Computed values

NbAlCoNi (Pmmm)
functional: PBE
density of states within about 0.2 eV of the Fermi level: 0.820 states/eV per atom
mean Fermi velocity: 3.274 10⁵ m/s

Pb2GeSi5 (Cmm2), +1.6% uniaxial strain along [001], other dimensions held
functional: PBE
remark: doubtful
density of states within about 0.2 eV of the Fermi level: 0.080 states/eV per atom